{"compound": "InN", "system": "(110) thin film, ~11 Å thick, outermost In replaced by Ga", "method": "DFT-PBEsol", "IP [eV]": 5.57}